Simulation summary

Q: What does DFT (PBEsol) give for SrTiO3 (perovskite, 4 f.u. cell, 1 Zr in place of Ti) ((111) film at 0% biaxial strain, space group P1, pseudocubic axes a ≤ b ≤ c, single domain at 0 K and fixed strain) (remark: the same calculation in r2SCAN+rVV10 missed its lab check; for one orientation of the dopants; the cell is polar, so this may be a frozen ferroelectric's response; omits the quantum motion that keeps real SrTiO3 non-polar)?
A: The mean static permittivity is 81.6, the static permittivity normal to the film is 73.3, the static permittivity along a is 94.4, the static permittivity along b is 99.7 and the static permittivity along c is 50.8.

Task: estimate the transition-state theory on rev-vdW-DF2//r2SCAN+rVV10 result for the reaction O-H* + Ru(EtCp)2 → O-Ru(EtCp)* + EtCpH (Ru(EtCp)2 = bis(ethylcyclopentadienyl)ruthenium) at a full inhibitor layer of acetic acid (bound by AcOH + OH* → C2H3O2* + H2O; 3.4 per nm²), less one molecule per cell, on amorphous SiO2 with 4.1 OH per 100 Å² of surface (1.45 nm² cell, gas at 10 Pa) (remark: not checked against measurements; one patch of a glass that a learned potential made; the slab has a lower form; with estimated vibrations).
Answer: Arrhenius activation energy of the reaction from the adsorbed state (250 °C) 1.92 eV, log10 of the rate constant of the reaction from the adsorbed state in s⁻¹ (250 °C) -7.4, log10 of the reverse rate constant in s⁻¹ (250 °C) 6.1, Arrhenius activation energy of desorption of the gaseous product (250 °C) 1.12 eV, log10 of the rate constant of desorption of the gaseous product in s⁻¹ (250 °C) 7.0 and log10 of the reaction probability per collision (250 °C) -20.1

Task: estimate the r2SCAN+rVV10//rev-vdW-DF2 result for the decomposition of surface-bound CF3CHO to surface-bound CF3CO and hydrogen adatom on Ir(111) (remark: not checked against measurements).
Answer: reaction energy (each species adsorbed separately) -0.58 eV

Task: estimate the CCSD(T)//ωB97X-D3(BJ) result for dissociative electron attachment to gas-phase CoHF yielding F⁻ and CoH (remark: not checked against measurements; spin-contaminated).
Answer: thermochemical threshold energy at 0 K 1.84 eV